Simulation summary

- Nb₂Ta₂SeS₃Te₄, two-dimensional (2D) nanosheet: PBE+rVV10L work function 5.11 eV
- LaOH [P4/nmm]: PBE0 calculated widest gap near the Fermi level 4.144 eV, calculated gap between filled and empty levels 4.144 eV